Computed values

1. DyBiO3 (R3c): a learned potential, on a structure that the potential relaxed and DFT didn't V_MLIP (MLIP-relaxed geometry, not DFT-relaxed) 16.01 Å3/atom, formation energy from a machine-learning potential on its own relaxed structure without DFT relaxation -2.516 eV/atom, ΔE_MLIP vs. competing phases (MLIP-relaxed, not DFT-relaxed) 21 meV per atom
2. Co2Al5 (P63/mmc): r²SCAN shear modulus 95 GPa, Young's modulus 231 GPa
3. HgZn2PdO4 (001) surface (P2/m): r²SCAN VBM depth below vacuum 5.4 eV
4. trirutile-type Al2TeO6: r²SCAN mean atomic volume 10 Å3/atom
5. NaBiP2Se6 (P21): r²SCAN bulk modulus 21 GPa
6. Sc2TiN3 (I4/mmm): r²SCAN computed band-gap energy 0.0 eV
7. MgRh2S4 (Fd-3m): r²SCAN bulk modulus 107 GPa
8. Pb2CdS3 (P-3m1), carriers: both: HSE smallest HSE06 direct gap between the first and second conduction bands near the band edge (up to 5 eV) 1.48 eV, m_h* in the lightest direction (HSE06) 0.23 m_0, largest principal hole effective mass (HSE06) 0.54 m_0, assured hole density-of-states effective mass (HSE06) 0.43 m_0, valence band complexity factor N_v*K* from HSE06 1.2, assured hole Fermi surface complexity factor (HSE06) 1.2
9. Ag2MgSiTe4 (I-42m), temperature: 600, bands: hse06, carriers: holes, doping: 19: AMSET without the carriers' screening of phonons (r²SCAN's bands fitted to HSE06's, with spin-orbit coupling) S (AMSET, p = 10¹⁹ cm⁻³, T = 600 K) 353 μV K⁻¹, AMSET-calculated p-type power factor maximized over carrier concentration at 600 K 13.0 μW/(cm K²), p-type PF_max (AMSET, best axis, 600 K) 14.3 μW/(cm K²), AMSET p-type PF_best/PF_worst at 600 K and the optimal doping for the best axis 1.4, ZT_max (p-type, T = 600 K, κ_ph assumed) 0.50
10. BaGe2P2 (R-3m): r²SCAN net magnetic moment μ 0.0 μB/atom
11. AgCuIn2S4 (I-4): r²SCANh computed band-gap energy 1.1 eV
12. ordered Cd0.5Zn0.5Sb (Pca21): r²SCAN+rVV10 computed band-gap energy 0.2 eV